Simulation summary

We ran DD-PBE0 on HSE06 geometries on Hg on Ge's site in diamond-cubic Ge in Fd-3m (at the measured lattice, charge 0, spin 1, about C3v symmetry, nucleus: Ge with 4 Ge at 2.45 Å, 6.19 Å from the atom with the most spin, mean of 6 alike) (remark: the ground state is unsure; probably depends on the cell's size; sensitive to the k-mesh; the isotropic part lacks core polarization) and found that its isotropic hyperfine coupling A_iso of the ⁷³Ge nucleus is -1.59 MHz and its ⁷³Ge anisotropic hf coupling A_aniso (A∥ = A_iso + 2A_aniso) is -0.96 MHz.